First-principles data

Crystal & Space group & Functional & Volume [Å³ per atom] \\
\hline
RbSnInBr4Cl2 & C2 & DFT (LDA) & 34.1 \\